Calculated properties

According to HSE06 (relaxed in HSE06), interstitial O2 in a-InGaZnO with In:Ga:Zn = 3:1:2 (remark: a learned potential made the glass; not checked against measurements, and a related check on crystals missed) has a standard deviation over sites beside voids of the effective correlation energy U of 0.45 eV.
According to HSE06 (relaxed in HSE06), interstitial O2 in a-InGaZnO with In:Ga:Zn = 3:1:1 (remark: a learned potential made the glass; not checked against measurements, and a related check on crystals missed) has a standard deviation over sites beside voids of the effective correlation energy U of 0.38 eV.
According to HSE06 hybrid DFT, interstitial O2 in a-InGaZnO with In:Ga:Zn = 2:1:2 (remark: a learned potential made the glass; not checked against measurements, and a related check on crystals missed) has a standard deviation over sites beside voids of the effective correlation energy U of 0.41 eV.
According to DD-PBE0, an interstitial O2 molecule in amorphous InGaZnO4 of low density (4.75 g/cm³) (remark: a learned potential made the glass; not checked against measurements, and a related check on crystals missed) has a standard deviation over sites beside voids of the effective correlation energy U of 0.30 eV.